{"formula": "Ge3Si3N8", "sg": "P-6, no. 174", "case": "neutral point defect F_i, 28-atom supercell, referenced to the pure elements", "xc": "SevenNet-0 (machine-learned potential)", "formation enthalpy [eV]": -0.73}
{"formula": "ZrNbN2", "sg": "P6_3mc, no. 186", "case": "neutral point defect H_i, 32-atom supercell, referenced to the pure elements", "xc": "AM05", "remark": "doubtful: it includes the strain energy of another functional's geometry", "formation enthalpy [eV]": 1.12}
{"formula": "Rb5AgSb2", "sg": "R-3m, no. 166", "case": "neutral point defect Vac_Sb, 32-atom supercell, referenced to the pure elements", "xc": "DFT-HSE06", "remark": "doubtful: it includes the strain energy of another functional's geometry", "formation enthalpy [eV]": 3.08}
{"formula": "VMo2TaS8", "sg": "P-6m2, no. 187", "case": "neutral point defect Va_S (site 4 of 4), 36-atom supercell, referenced to the pure elements", "xc": "SevenNet-0 (machine-learned potential)", "remark": "doubtful: it includes the strain energy of another functional's geometry", "formation enthalpy [eV]": 1.11}
{"formula": "Ag3Cu2Al", "sg": "P3m1, no. 156", "case": "neutral point defect Al_Cu (site 2 of 2), 24-atom supercell, referenced to the pure elements", "xc": "GAM", "remark": "doubtful: it includes the strain energy of another functional's geometry", "formation enthalpy [eV]": -0.40}
{"formula": "Hf2Cu3Ga", "sg": "Fmmm", "case": "neutral Ga vacancy, 36-atom cell, from the pure elements", "xc": "N12", "remark": "doubtful: it includes the strain energy of another functional's geometry", "formation enthalpy [eV]": 2.52}
{"formula": "LiSnS2", "sg": "R-3m, no. 166", "case": "neutral point defect Vac_Li, 28-atom supercell, referenced to the pure elements", "xc": "DFT-PBEsol", "formation enthalpy [eV]": 1.96}
{"formula": "Y3RuAl3Sn2", "sg": "P31m, no. 157", "case": "neutral point defect Vac_Y, 27-atom supercell, referenced to the pure elements", "xc": "r2SCAN+rVV10+SOC", "remark": "doubtful: it includes the strain energy of another functional's geometry", "formation enthalpy [eV]": 3.86}
{"formula": "MgCu4Zn3", "sg": "P4/mmm, no. 123", "case": "neutral point defect Vac_Cu, 32-atom supercell, referenced to the pure elements", "xc": "MACE-MPA-0 (machine-learned potential)", "formation enthalpy [eV]": 0.38}
{"formula": "CaIr2Sn2", "sg": "P4/nmm", "case": "neutral Ir vacancy (4-fold site), 30-atom cell, from the pure elements", "xc": "DFT-HSE06", "remark": "doubtful: it includes the strain energy of another functional's geometry", "formation enthalpy [eV]": 0.89}
{"formula": "BaY3Ru", "sg": "P6_3/mmc, no. 194", "case": "neutral point defect Vac_Ba, 30-atom supercell, referenced to the pure elements", "xc": "optB88-vdW", "remark": "doubtful: it includes the strain energy of another functional's geometry", "formation enthalpy [eV]": 1.62}
{"formula": "In3Ga3N4As2", "sg": "Cm", "case": "neutral In vacancy (next to 1 N), 36-atom cell, from the pure elements", "xc": "DFT-PBEsol", "formation enthalpy [eV]": -0.05}
{"formula": "ScTl2BiS4", "sg": "P2/m, no. 10", "case": "neutral point defect S_Bi, 32-atom supercell, referenced to the pure elements", "xc": "optB88-vdW", "remark": "doubtful: it includes the strain energy of another functional's geometry", "formation enthalpy [eV]": 2.51}
{"formula": "Sr2CaAg2", "sg": "P4/mbm, no. 127", "case": "neutral point defect Vac_Ca, 30-atom supercell, referenced to the pure elements", "xc": "AM05", "remark": "doubtful: it includes the strain energy of another functional's geometry", "formation enthalpy [eV]": 1.44}
{"formula": "SrCaAg2", "sg": "Pmma, no. 51", "case": "neutral point defect Vac_Ca, 32-atom supercell, referenced to the pure elements", "xc": "DFT-HSE06", "remark": "doubtful: it includes the strain energy of another functional's geometry", "formation enthalpy [eV]": 1.74}
{"formula": "In4P2AsSb", "sg": "P-4m2", "case": "neutral As-on-P antisite, 32-atom cell, from the pure elements", "xc": "optB88-vdW", "remark": "doubtful: it includes the strain energy of another functional's geometry", "formation enthalpy [eV]": 0.04}